Simulation summary

Calculations on Co2Al2Sn (P-3m1) with r2SCAN meta-GGA yield a density of states N(E) averaged over approximately E_F ± 0.2 eV of 0.669 states/eV per atom.
With r2SCAN meta-GGA, we obtain for Ti3Co3GeSi2 (P-6) (+3% uniaxial strain along [0001], other dimensions held) a density of states N(E) averaged over approximately E_F ± 0.2 eV of 0.638 states/eV per atom, an E(ε) − E(0) of 10.42 meV per atom and a stress along the uniaxial loading direction (positive for tension) of 8.724 GPa.
Calculations on Ta4Si3P (R-3m) with HSE06 hybrid DFT yield a density of states N(E) averaged over approximately E_F ± 0.2 eV of 0.266 states/eV per atom.
With r2SCAN meta-GGA, we obtain for tetragonal WMo8 (I4/mmm) a density of states N(E) averaged over approximately E_F ± 0.2 eV of 0.544 states/eV per atom.
Calculations on monoclinic Hf2Ti4PtSb (Pm) with SG4 yield a density of states N(E) averaged over approximately E_F ± 0.2 eV of 0.922 states/eV per atom.
With BEEF-vdW, we obtain for tetragonal MgLiP (P4/nmm) a density of states N(E) averaged over approximately E_F ± 0.2 eV of 0.058 states/eV per atom, a shear modulus (VRH average) of 47.22 GPa, a modulus of elasticity (Hill average) of 112.1 GPa, a C11 of 144.6 GPa, a C12 of 8.78 GPa and a C13 of 27.66 GPa.
Calculations on TiSnTaTe6 (P3m1) with SCAN+rVV10 yield a density of states N(E) averaged over approximately E_F ± 0.2 eV of 0.559 states/eV per atom.
Calculations on tetragonal HfRh4In2Si (P4/mmm) (under biaxial strain of -1% in the (001) plane) with r2SCAN meta-GGA yield a density of states N(E) averaged over approximately E_F ± 0.2 eV of 0.427 states/eV per atom, an E(ε) − E(0) of 2.008 meV per atom and an avg. in-plane stress (+ = tension) of -2.034 GPa.
Calculations on γ-TiCu (P4/nmm) (+2.25% shear strain between [110] and [001]) with DFT-LDA yield a density of states N(E) averaged over approximately E_F ± 0.2 eV of 0.621 states/eV per atom and a mean magnitude of the group velocity on the Fermi surface of 3.798 10⁵ m/s.
Calculations on orthorhombic CaAu5Si2 (Immm) (uniaxial [010] strain of +1%, laterally clamped) with r2SCAN meta-GGA yield a density of states N(E) averaged over approximately E_F ± 0.2 eV of 0.296 states/eV per atom, an E(ε) − E(0) of 1.281 meV per atom and a stress along the uniaxial loading direction (positive for tension) of 2.108 GPa.
With PBEsol+SOC, we obtain for Ru2Co2Ag (I4mm) a density of states N(E) averaged over approximately E_F ± 0.2 eV of 1.280 states/eV per atom, a largest local magnetic moment (spin contribution) of 0.748 μ_B and a maximum absolute site-resolved orbital moment m_orb of 0.028 μ_B.
With r2SCAN meta-GGA, we obtain for W (Pm-3n) (+1% uniaxial strain along [111]) (remark: doubtful: the average over energy may be far from the value at the Fermi level itself, and can even change the other way) a density of states N(E) averaged over approximately E_F ± 0.2 eV of 0.325 states/eV per atom.